Formula & Symmetry & System & Method & Remark & Lattice thermal conductivity κL at room temperature with the defect modeled as a massless force-constant perturbation [W m-1 K-1] \\
\hline
3C-SiC & F-43m & interstitial F, charge -1, no free-carrier scattering, 1e20 defects/cm³ & r2SCAN + T-matrix and Boltzmann transport & this method missed its lab check on dopants that give free carriers; the defect's scattering is probably a little low; may not be converged in the phonon mesh & 364 \\